First-principles data

When LaPd4As2 (Cmmm) is calculated with r2SCAN, the absorption of a small sphere in water (400 to 700 nm) is 19 μm²/μm³ and the absorption of a small sphere in water (700 to 1350 nm) is 6.8 μm²/μm³.

When ScMg2Cu3 (P4/mmm) is calculated with r2SCAN, the states at the Fermi level per eV per atom of its element (Sc 3d) is 0.87 and the states at the Fermi level per eV per atom of its element (Cu 3d) is 0.073.

We ran r2SCAN+rVV10 on CsNaPtCl6 (P312) and found that its electron density of states mass is 10 m_e, its effective density of conduction states at 300 K is 8.2e+20 per cm³, its distance to the next conduction band is 0.03 eV, its hole mass is 9.1 m_e, its hole density of states mass is 14 m_e and its effective density of valence states at 300 K is 1.3e+21 per cm³.

When C8H8BrNO4S (P-1) is calculated with r2SCAN+rVV10, the electron mass (at 4° from [101]) is 3.0 m_e, the electron mass (at 23° from a) is 5.0 m_e and the electron mass (at 5° from the normal to the ac plane) is 14 m_e.

When Ca4Ag3Zn (Pmm2) is calculated with r2SCAN, the states at the Fermi level is 0.55 per eV per atom.

When FeCo6Ge (P-6m2) is calculated with r2SCAN, the plasma frequency is 4.58 eV, the rms Fermi velocity is 2.95 ×10⁵ m/s, the resistivity times mean free path is 10.9 ×10⁻¹⁶ Ω m², the lowest plasma frequency is 4.30 eV, the highest plasma frequency is 5.10 eV and the resistivity times mean free path along best axis is 8.84 ×10⁻¹⁶ Ω m².

When Fe2RhIr6 (P-1) is calculated with r2SCAN, the elastic constant (C45) is -3.2 GPa, the elastic constant (C46) is -7.6 GPa and the elastic constant (C56) is 1.3 GPa.

When AuTe2S (P-1) is calculated with r2SCAN+rVV10, the reflectance (450 nm) is 53 %, the reflectance (550 nm) is 54 %, the reflectance (633 nm) is 51 % and the reflectance (650 nm) is 50 %.